1. PtCu6Zn2 (space group #12): DFT (r2SCAN) states at the Fermi level 0.27 per eV per atom
2. Ba4AuZn3 (space group #25): DFT (r2SCAN) states at the Fermi level 0.90 per eV per atom
3. AgZnGa5 (space group C2/c): DFT (r2SCAN) states at the Fermi level 0.32 per eV per atom
4. Ti2PdGe2 (space group #12): DFT (r2SCAN) states at the Fermi level 0.53 per eV per atom
5. Ni12ZnIn3 (space group #123): DFT (r2SCAN) states at the Fermi level 0.63 per eV per atom
6. Ag3Cr2TiSe6 (space group #12): DFT (r2SCAN) states at the Fermi level 0.045 per eV per atom
7. LaY6Al2 (space group #12): DFT (r2SCAN) states at the Fermi level 0.53 per eV per atom
8. Nb2VMn5B2 (space group #127): DFT (r2SCAN) states at the Fermi level 0.52 per eV per atom